Calculated properties

AlGaSeTe, free-standing 2D crystal / DFT (r2SCAN) (remark: doubtful: the cell and its end members may not have kept one structure) / enthalpy of mixing from the two-dimensional end members Al2TeSe and Ga2TeSe of the same structure type -6.332 meV atom⁻¹
Al3GaTe2Se2, sheet / vdW-DF2 (remark: doubtful: it includes the strain energy of another functional's geometry) / enthalpy of mixing from the two-dimensional end members Al2TeSe and Ga2TeSe of the same structure type 8.541 meV atom⁻¹